DFT results

At the HISS level, the point defect Pt_Ni in nickel gallium oxide (Ni2GaO4) [I4_1/amd, no. 141] (substituted fraction x = 1/8) (remark: doubtful: the cell isn't fully relaxed) shows a DOS near E_F (about ±0.4 eV) of 0.000 states/eV per atom, a total magnetization of the cell of 12 μ_B and a maximum spin magnetic moment on a single atom of 1.752 μ_B.
According to DFT (PBEsol), a (110) slab of Sc-Ag compound ScAg8 [I4/mmm, no. 139] (18.3 Å thick film) has a surface energy of 1.05 J/m2.
According to DFT (PBEsol), a (001) slab of magnesium zinc sulfide (MgZnS2) [Pnma, no. 62] (6.9 Å thick film) has a VBM depth below vacuum of 6.26 eV.
According to r2SCAN+SOC, the Nb-Li-Ga compound Nb20LiGa15 [Amm2, no. 38] has a DOS near E_F (about ±0.4 eV) of 0.490 states/eV per atom.
At the r2SCAN+D4 level, the point defect V_Cl⁰ in tetragonal antiperovskite Li2HOCl (40-atom supercell, elemental reference states) (remark: doubtful: it includes the strain energy of another functional's geometry) shows an energy of formation of 5.11 eV.
According to SCAN+rVV10, Hf2Zr6AsP7 [Fmm2, no. 42] (closely spaced impurity pair) has a DOS near E_F (about ±0.4 eV) of 0.429 states/eV per atom.
At the DFT (PBEsol) level, a (110) slab of lanthanum antimonide (LaSb) [P4/mmm, no. 123] (17.5 Å thick film) shows a calculated energy band gap of 0.00 eV. In the lab, bulk LaSb (NaCl type, Fm-3m) shows a band gap of 0 eV (a metal, no gap).
According to r2SCAN+rVV10, the (110) surface of WAlO4 [C2/m] (9.7 Å film) has a VBM depth below vacuum of 5.59 eV.